Calculated properties

Within PBEsol on r2SCAN+rVV10 geometries, a free-standing (101) film of 5 cation layers cut from tetragonal (P42/nmc) HfO2 (indexed on a 3.6 × 3.6 × 5.2 Å cell, with 2 H2O taken up on each face per 45 Å² cell) (remark: not checked against measurements; it may have no barrier to the lower form; only metastable) is found to have an energy above the monoclinic bulk (space group P21/c), with H₂O referenced to the free molecule at 0 K of 187.3 meV per cation. Within r2SCAN-D4//ωB97X-D3(BJ), the gas-phase ion-pair formation e⁻ + SnCl(NMe2)2 → SnCl(NMe2)⁺ + NMe2⁻ + e⁻ (remark: not checked against measurements; a structure keeps a stray imaginary mode) is found to have a thermodynamic threshold energy at 0 K of 8.07 eV. An inhibitor layer of (dimethylamino)trimethylsilane (bound by SiMe3(NMe2) + H* → SiC3H9* + C2H7N) on OH-terminated amorphous InGaZnO₄ (6.9 OH nm⁻²) (simulation cell cross-section 1.16 nm²) was studied in rev-vdW-DF2//r2SCAN+rVV10 (remark: r2SCAN+rVV10 missed its lab check on layers' densities and losses; one patch of a glass that a learned potential made; the slab has a lower form), where its reaction energy per additional molecule on increasing the coverage from 0 to 0.9 nm⁻² equals -0.93 eV, its reaction energy per additional molecule on increasing the coverage from 0.9 to 1.7 nm⁻² equals -0.87 eV, its reaction energy per additional molecule on increasing the coverage from 1.7 to 2.6 nm⁻² equals -0.87 eV, its reaction energy per additional molecule on increasing the coverage from 2.6 to 3.4 nm⁻² equals -0.35 eV and its reaction energy per additional molecule on increasing the coverage from 3.4 to 4.3 nm⁻² equals 0.73 eV. The reaction O-H* + AlH3(NMe3) → O-AlH2(NMe3)* + H2 (AlH3(NMe3) = trihydrido(trimethylamine)aluminium) on methylated amorphous SiO2 (a model of SiOCH), with 2.8 Si-CH3 and 1.4 OH per nm² (1.45 nm² cell, gas at 10 Pa) was studied in transition-state theory on ωB97M-V//r2SCAN+rVV10 (remark: r2SCAN+rVV10 missed its lab check on sticking probabilities; one patch of a glass that a learned potential made; the slab may have a lower form), where its Arrhenius activation energy at 250 °C, relative to the adsorbed state equals 0.51 eV, its decadic logarithm of the rate coefficient in s⁻¹ for reaction out of the adsorbed state at 250 °C equals 6.8, its log10(k_rev/s⁻¹) at 250 °C equals -7.2 and its log10 of the reaction probability per impingement at T = 250 °C equals -3.1. the reaction CH2C(O)CHC(CH)O* → CH2C(O)CHC(C)O* + H* on Mo(111) was studied in optB88-vdW//rev-vdW-DF2 (remark: not checked against measurements), where its reaction energy with each species adsorbed separately equals -0.64 eV. Sb substituting for N (Sb_{N}) in beta-silicon nitride (at the N site with 3 Si neighbors (average distance 1.74 Å), spin moment 0 μB in the 0 charge state and 1 μB in the -1 charge state) was studied in HISS (remark: it has rearranged away from the named sites; one charge is never the lowest (negative U); such values missed their lab check), where its E_opt (vertical), electron photoionization to the conduction band from charge -1 equals 2.87 eV and its classical (Franck-Condon) emission energy for radiative hole capture at charge -1 equals 3.75 eV. H transfer to the surface, AlH₂(N(CH₃)₃)* → AlH(N(CH₃)₃)* + H*, on Rh(111) was studied in harmonic transition-state theory on r2SCAN+rVV10//rev-vdW-DF2 (remark: the same calculation in rev-vdW-DF2 missed its lab check on barriers; the slab's lower magnetic state isn't used), where its log10 of the reverse rate constant in s⁻¹ at 300 °C, per site at unit coverages equals 12.5. Within r2SCAN+rVV10, the reaction Ge-H* + SiMe3(NMe2) → Ge-SiMe3* + HNMe2 (SiMe3(NMe2) = (dimethylamino)trimethylsilane) on Ge(100)-(2×1):H with one H per dimer atom (simulation cell cross-section 1.28 nm²) (remark: this method missed its lab check on barriers) is found to have a ΔE‡ (from the adsorbed state) of 0.83 eV and a transition-state energy relative to the separated reactants of 0.37 eV. Within DFT-HSE06, interstitial O in a stack of amorphous HfO₂ sandwiched between TiN(001) electrodes (3.2 Å deep in the electrode from interface 1, areal density 8.6×10¹³ cm⁻²) (remark: one site in one model; not checked against measurements) is found to have an E_f(EF,electrode) relative to molecular O₂ of 1.66 eV. the initially clean wurtzite ZnO(101̄0) surface after adsorption of 6.0 HCl molecules per nm² (1.34 nm^2 surface supercell) was studied in r2SCAN+rVV10, where its back-bond scission count per cell equals 0.0. monoclinic HfO₂ (P21/c) alloyed with Sc and Nb at 12.5% and 12.5% of the metal sites, respectively (stress-free, Hf₂₄Sc₄Nb₄O₆₄ SQS supercell, one configuration) was studied in DFT-r2SCAN (remark: not checked against measurements), where its total energy relative to the ferroelectric orthorhombic phase (Pca21) equals -59.6 meV per formula unit. Within r2SCAN+rVV10, the reaction OH(surface) + 1/2 F2(g) → F(surface) + 1/2 O2(g) + 1/2 H2(g) on hydroxylated α-Al₂O₃(0001) (15.3 μ-OH nm⁻²) after F-for-OH substitution at 5.1 nm⁻² (1.37 nm^2 surface supercell) (remark: not checked against measurements) is found to have an integral reaction energy at this coverage, averaged from zero coverage of -1.03 eV.